HSE predicts that interstitial H (charge 0; as H on metal; nearest metals Zn at 1.7 Å, In at 2.6 Å, In at 2.7 Å, Zn at 3.0 Å and Ga at 3.0 Å) in amorphous In-Ga-Zn-O (In:Ga:Zn = 3:1:2) (remark: not checked against measurements; a learned potential made the glass; the structure isn't a minimum in HSE06) has a negative-U indicator E(q) − [E(q+1) + E(q−1)]/2, positive if this form is never stable, counting only the hydride at -1 of 2.36 eV.
HSE predicts that an O vacancy holding one H (charge 0; as H on metal; the missing O was bonded to 3 In and 1 Zn; nearest metals Zn at 1.9 Å, In at 2.0 Å, In at 2.3 Å, In at 2.6 Å and Zn at 3.7 Å) in amorphous In-Ga-Zn-O (In:Ga:Zn = 1:1:2) (remark: not checked against measurements; a learned potential made the glass; it may ionize in a larger cell) has an energy relative to the average of the states with one more and one fewer electron (positive means this form is never stable) of 0.59 eV.
HSE predicts that an O vacancy with one H 2.0 Å away (charge 0; as H on metal; the missing O was bonded to 2 In and 2 Zn; the metals nearest to the vacant site are Zn at 1.9 Å, In at 2.0 Å, In at 2.2 Å, Zn at 3.0 Å and Zn at 3.3 Å) in amorphous In-Zn-O with In:Zn = 1:2 (remark: not checked against measurements; a learned potential made the glass; it may ionize in a larger cell) has an energy relative to the average of the states with one more and one fewer electron (positive means this form is never stable) of 1.06 eV.
HSE gives an O vacancy holding one H (charge 0; as H on metal; the missing O was bonded to 2 Ga and 1 Zn; nearest metals Ga at 1.8 Å, Ga at 1.8 Å, In at 3.0 Å, Zn at 3.1 Å and Zn at 4.0 Å) in low-density amorphous InGaZnO4 (5.24 g/cm³) (remark: not checked against measurements; a learned potential made the glass) an energy relative to the average of the states with one more and one fewer electron (positive means this form is never stable) of 1.21 eV.